First-principles data

formula	space group	method	result
Sn4Cu4Zr3	I-42m	r2SCAN	volume 21.1 Å³/atom
SnCa4Se5	I4/m	r2SCAN+rVV10	mass per unit volume 4.28 g/cm^3; energy above the convex hull of competing phases 24 meV atom⁻¹; cohesive energy per atom 4.52 eV/atom
Sc2Ge3Te	Cmcm	r2SCAN	net spin moment 0.00 μB per atom
Hf12Si13	P2/m	r2SCAN	bulk elastic modulus 153 GPa
WTa6PdLa8O32	P1	r2SCANh	enthalpy of formation -3.28 eV/atom
Ti6Mg22O27	R-3m	r2SCAN	mass per unit volume 3.97 g/cm^3; energy above the convex hull of competing phases 47 meV atom⁻¹; cohesive energy per atom 5.44 eV/atom
AlTl2Cl9 (010)	C2221	r2SCAN	ionization energy (IE) calculated with a semilocal XC functional 8.67 eV; semilocal EA 7.39 eV
wurtzite-derived Mg2SbN3	-	r2SCAN+rVV10	mass per unit volume 4.38 g/cm^3; energy above the convex hull of competing phases 28 meV atom⁻¹; cohesive energy per atom 4.05 eV/atom
Zn7Hg7GdLiSe8S8 (010)	Cm	r2SCAN+rVV10	specific surface energy 0.45 J m-2
Ti5Cu2O12 (100)	P21/c	r2SCAN+U+rVV10	VBM depth below vacuum 5.97 eV
SnPt3 (10-11)	P-6m2	r2SCAN	specific surface energy 1.37 J m-2
VCuAgRbTe4	Ama2	r2SCAN	net spin moment 0.00 μB per atom